An O atom (neighbours Ga at 1.85 Å (which has 4 O), In at 2.19 Å (6 O), In at 2.22 Å (4 O); 3.24 Å from the defect) at an O vacancy (charge 0; the missing O was bonded to 3 In and 1 Zn; nearest metals In at 1.9 Å, Zn at 1.9 Å, In at 2.1 Å, In at 3.2 Å and Zn at 3.5 Å) in a-In–Ga–Zn–O with cation ratio In:Ga:Zn = 3:2:1 (broadening of 1 eV, energy axis shifted so the ZnO peak matches experiment) was studied in r2SCAN with half a core hole (remark: not checked against measurements; a learned potential made the glass; it may ionize in a larger cell), where its O K-edge σ_abs at peak 1 of 3 equals 0.96 Mb, its O K-edge XANES peak height (absolute cross section, 2nd of 3 peaks) equals 1.05 Mb and its photoabsorption cross-section σ at the 3rd of 3 O K-edge peaks equals 0.48 Mb.

The reaction BCl* → B* + Cl* (decomposition of an adsorbed fragment; the group's Cl moves to a surface Ge atom that is two bonds from its site) bridging the two atoms of one dimer (Ge and Ge) on Ge/Si(001)-2×1 with its top layer made of Ge and nothing else adsorbed (2.36 nm² supercell) was studied in r2SCAN+rVV10 (remark: not checked against measurements; a state with two lone dangling bonds may have a lower, spin-polarized form; the reference surface isn't in its lowest form), where its ΔE_rxn (product minus reactant energy) equals 0.94 eV.

Within LC-ωPBE-D3(BJ)/SMD//B3LYP-D4 with no outer waters, the aqueous conversion of [Ce(H2PO2)(H2O)7]²⁺ (dodecahedral, doublet, ligand bound by 1 O) to [Ce(H2PO2)(H2O)8]²⁺ (capped square antiprismatic, doublet, ligand bound by 1 O) (balanced by liquid water; ligand, in any protonation state: hypophosphite) (remark: not checked against measurements) is found to have a ΔG° at 25 °C of 6.5 kJ/mol.

a single W adatom on Mo(110) with Mn in a quarter of its top layer was studied in r2SCAN+rVV10 (remark: this method missed its lab check on metal adatoms; the added element's arrangement is assumed), where its adatom adsorption energy, E_ads = E(slab+atom) − E(slab) − E(atom) equals -6.160 eV.